Calculated properties

Calculations on Bi3SbTe6 (Cm) with PBE+D3(BJ) yield a volume per atom of 33 Å³ per atom.

Calculations on the (11-20) surface of rhombohedral GaAl4As3Sb2 (R3m) (8.3 Å slab) with PBEsol yield a conduction band minimum below the vacuum level of 4.3 eV.

With PBE, we obtain for the (010) surface of monoclinic AlB2N3 (Cm) (7.9 Å slab) a computed minimum direct energy gap of 2.366 eV.

As measured, MgTiO3 (R-3) has a formation enthalpy of -1576.2 kJ/mol. Calculations on geikielite (MgTiO3) (R-3) with LDA yield an E_form of -3.4 eV/atom.

Calculations on FePt2Ni (Pmmm) with EAM (force field) (remark: without LO-TO splitting) yield a maximum zone-center phonon frequency (no LO-TO splitting) of 240 1/cm.

Calculations on a neutral Ti vacancy in HfTiN (Cmmm) (24-atom cell, from the pure elements) with PBE (remark: doubtful: it includes the strain energy of another functional's geometry) yield a formation energy of 3.3 eV.

With PBEsol, we obtain for trigonal tungsten titanium nitride (WTiN2) (P-3m1) an a of 2.827 angstrom and a lattice parameter c of 5.589 angstrom.

Calculations on a neutral Al vacancy defect (v_Al) (site 3 of 5) in trigonal NbMoAl10 intermetallic (P312) (simulation box of 36 atoms) with r2SCAN yield a mean outward relaxation of the nearest neighbours around the defect of -0.017 angstrom and a maximum host-atom displacement of 0.148 angstrom.

Calculations on hexagonal MgBC (P-6m2) with PBE+D3(BJ) yield a computed band gap of 0.0 eV.

With PET-OMat-S (machine-learned potential), we obtain for Bi replacing Ge (Bi_Ge) (site 2 of 2) in monoclinic Ge2Sb2Te5 (Cm) (1 in every 8 substituted) a ΔE_sub of -0.1 eV.

Calculations on orthorhombic magnesium cadmium beryllium sulfide (Mg3Cd2Be3S8) (Cmm2) with PET-OMat-S (machine-learned potential) yield a bulk modulus K of 65 GPa.

Measurements on SrTiO3 (Pm-3m) find an electron affinity of 3.9 eV. With PBE, we obtain for the (100) surface of tetragonal SrTiO3 (I4/mcm) (5.6 Å film) a conduction band minimum below the vacuum level of 2.3 eV.